Calculated properties

In experiments on SiC (R3m), the density is 3.21 g/cm³ (15R). In experiments on SiC (phase not stated), the cohesive energy is 1230 kJ/mol. At the PBE level, 15R-SiC (R3m) shows a density of 3.17 g/cm3 and an atomization energy per atom of 6.41 eV atom⁻¹.

At the r2SCAN+U level, Cl$_{6}$MnPdTl$_{2}$ (R32) shows a density of 5.26 g/cm3 and an energy relative to competing phases of 19 meV per atom.